Simulation summary

compound; space group; case; method; result
(10-10)-oriented Mg3SeTe2 surface; P6_3mc; 3.9 Å thin film; MACE-MPA-0 (machine-learned potential); surface energy 0.3 J/m²
WNbSe4; P-6m2; neutral Nb vacancy, simulation box of 24 atoms; r2SCAN+D3(BJ); "mean outward shift of the defect site's first shell of neighbours 0.029 Å; largest shift of a host atom 0.082 Å"